When ZrHfSe4 (Pmmn) is calculated with DFT (LDA), the volume is 23 Å³ per atom.

When Fe3CoTe4 (P-4m2) is calculated with rev-vdW-DF2, the volume is 21 Å³ per atom.